DFT results

- isolated slab with 8 metal-atom layers built from bulk P42/nmc Hf₀.₅Zr₀.₅O₂ in the (112) orientation, hkl relative to a 3.6 Å × 3.6 Å × 5.2 Å cell, alternating Hf and Zr cation planes, each surface covered with 3 HCl per 37 Å² cell: r2SCAN+rVV10 (remark: the same calculation in HSE06 missed its lab check; it may have no barrier to the lower form; sensitive to the arrangement of H; only metastable; the k-mesh can miss a band edge) ionisation energy (from the bulk band edge, mean of both faces) 9.14 eV
- isolated slab with 2 metal-atom layers built from bulk P21/c ZrO₂ in the (111) orientation, relaxed in-plane lattice parameters, as-cut surface areas, clean surfaces: r2SCAN+rVV10 (remark: not checked against measurements; the film left that phase as it relaxed, and what it became depends on the search; the k-mesh can miss a band edge) ionisation energy (mean of both faces) 7.77 eV, electron affinity (mean of both faces) 3.19 eV, computed band gap (counting any surface states) 4.58 eV
- isolated slab with 3 metal-atom layers built from bulk P21/c HfO₂ in the (-111) orientation, surface oxygen replaced by fluorine (2 F per O), 4 O exchanged per side per 44 Å²: r2SCAN+rVV10 (remark: the same calculation in HSE06 missed its lab check; the k-mesh can miss a band edge) ionisation energy (from the bulk band edge, mean of both faces) 9.86 eV